Task: estimate the DFT-r2SCAN result for La<sub>4</sub>As<sub>2</sub>O<sub>4</sub>S<sub>5</sub> [P1, triclinic].
Answer: index of refraction (polarization at polar angle 87° from z, azimuth −130° from x) 2.320, index of refraction (polarization at polar angle 43° from z, azimuth −37° from x) 2.393 and index of refraction (polarization at polar angle 47° from z, azimuth 136° from x) 2.483

Task: estimate the DFT-r2SCAN result for SrAg<sub>2</sub>SnS<sub>4</sub> [I222, orthorhombic].
Answer: refractive index for light polarized along the a axis 2.614, n<sub>b</sub> 2.538 and index of refraction for c-polarized light 2.331

Q: What does DFT-r2SCAN give for Ca<sub>2</sub>WO<sub>5</sub> [C2, monoclinic]?
A: The n<sub>b</sub> is 1.811, the index of refraction (polarization at polar angle 37° from z, azimuth 0° from x) is 1.836 and the index of refraction (polarization at polar angle 53° from z, azimuth 180° from x) is 1.903.

Q: What does DFT-r2SCAN give for InS [R3m, rhombohedral]?
A: The n<sub>o</sub> is 2.541 and the index of refraction for c-polarized light is 2.417.

Task: estimate the r2SCAN and r2SCAN+rVV10 result for ZnIn2Se4 [P-42m].
Answer: n<sub>o</sub> 2.628 and index of refraction for c-polarized light 2.623

Task: estimate the DFT-r2SCAN result for YBiTe<sub>3</sub> [R3m, rhombohedral].
Answer: n<sub>o</sub> 3.799 and index of refraction for c-polarized light 3.280

Q: What does DFT-r2SCAN give for CsBe<sub>2</sub>(BO<sub>3</sub>)F<sub>2</sub> [R32, rhombohedral]?
A: The n<sub>o</sub> is 1.515 and the index of refraction for c-polarized light is 1.457.

Q: What does DFT-r2SCAN give for MgIn<sub>2</sub>Te<sub>4</sub> [I-4, tetragonal]?
A: The n<sub>o</sub> is 2.734 and the index of refraction for c-polarized light is 2.765.

Q: What does r2SCAN and r2SCAN+rVV10 give for CaMg<sub>2</sub>SbAs [P3m1, trigonal]?
A: The n<sub>o</sub> is 2.877 and the index of refraction for c-polarized light is 2.945.

Task: estimate the DFT-r2SCAN result for AgScV2O7 [C2].
Answer: index of refraction (polarization at polar angle 64° from z, azimuth 180° from x) 2.097, n<sub>b</sub> 2.100 and index of refraction (polarization at polar angle 26° from z, azimuth 0° from x) 2.225

Task: estimate the DFT-r2SCAN result for Zn<sub>2</sub>GaTaN<sub>4</sub> [Pmn2<sub>1</sub>, orthorhombic].
Answer: refractive index for light polarized along the a axis 2.435, n<sub>b</sub> 2.408 and index of refraction for c-polarized light 2.499

Q: What does DFT-r2SCAN give for MgIn<sub>2</sub>GeN<sub>4</sub> [I-42m, tetragonal]?
A: The n<sub>o</sub> is 2.454 and the index of refraction for c-polarized light is 2.485.